{"formula": "Ti2AlC MAX phase", "experiment": "density 4.1 g/cm³ (211 MAX phase)", "xc": "r²SCAN+rVV10", "ρ [g/cc]": 4.06, "energy above the convex hull of competing phases [meV/atom]": -11, "E_coh [eV atom⁻¹]": 6.12, "D(E_F) [per eV per atom]": 0.31}
{"formula": "BaNb2O6", "sg": "P-31m, #162", "experiment": "BaNb2O6 (orthorhombic): density 5.44 g/cm³ (298 K)", "xc": "r2SCAN", "ρ [g/cc]": 4.95, "energy above the convex hull of competing phases [meV/atom]": 16, "E_coh [eV atom⁻¹]": 6.65}
{"formula": "B1 LiH", "xc": "the Bethe-Salpeter equation for an X-ray absorption spectrum (on r²SCAN's bands)", "Bethe–Salpeter Li 1s photoabsorption cross section at the lowest-energy peak [Mb]": 8.030}
{"formula": "SrLa2Sn2As4", "sg": "P-3m1, #164", "xc": "HSE06 with spin-orbit coupling", "E_g (HSE06+SOC) [eV]": 0.02, "E_inv (HSE06, negative for inverted bands) [eV]": 0.03, "HSE06 topological band gap [eV]": 0.00}